Calculated properties

r²SCAN predicts that an O vacancy with added H and F near the interface of nitrided SiO2 on the polar faces of 4H-SiC (Si-face (0001) 4H-SiC/nitrided a-SiO2 interface 1, 0.9 Å on the SiO2 side) (remark: one site in one model; this method missed its lab check) has a Si-H bond distance, charge state 0 of 1.482 Å, a ν̃_harm(Si-H), charge state 0 of 2221 cm⁻¹, an anharmonic Si-H stretch vibration wavenumber, q = 0 of 2154 cm⁻¹, a harmonic Si–D stretching frequency, charge state 0 of 1598 cm⁻¹ and an anharmonic Si-D stretching frequency, charge state 0 of 1563 cm⁻¹.
r2SCAN on HSE06 geometries gives a complex of a lithium substitutional on gallium and an indium substitutional on gallium in GaN (charge -1, spin 1/2, about Cs symmetry, nucleus: N with 4 Ga at 1.95 to 1.96 Å, 2.98 Å from the atom with the most spin, mean of 2 alike) a C_Q(¹⁴N) of 0.23 MHz and a site spin magnetisation (Voronoi-cell integration) of 0.049 electrons.